PBE predicts that the (11-20) surface of FePd (space group R-3m) (5.4 Å film) has a surface energy per unit area of 1.62 J/m^2.

PBE predicts that ScInN2 (space group P3m1) has a me* of 0.21 m_e.

PBEsol gives a neutral interstitial H atom in trigonal Al₂PAs (space group P3m1) (48-atom cell) a calculated largest eigenvalue gap in the neighborhood of the Fermi level of 0.961 eV and a calculated gap between the highest occupied and lowest unoccupied levels of 0.000 eV.

PBEsol predicts that P incorporated on the Si sublattice (next to 3 Ge and 1 Si) in trigonal SiGe (space group P3m1) (1 in 12) has a calculated gap between the highest occupied and lowest unoccupied levels of 0.000 eV.